{"formula": "triclinic Chevrel phase Mo6EuS8", "case": "(001)-oriented surface, top layer S, then Mo", "xc": "r²SCAN", "work function [eV]": 5.46}
{"formula": "E-Al18Cr2Mg3", "case": "(111)-oriented surface, top layer Mg, then 3 Al", "xc": "r²SCAN", "work function [eV]": 4.07}
{"formula": "pyrite-type MnTe2", "case": "(210)-oriented surface, top layer Mn, then Te", "xc": "r²SCAN+rVV10", "work function [eV]": 5.24}
{"formula": "InNbHf2", "sg": "P4/mmm", "case": "(101)-oriented surface, top layer Hf, then In", "xc": "r²SCAN", "work function [eV]": 3.65}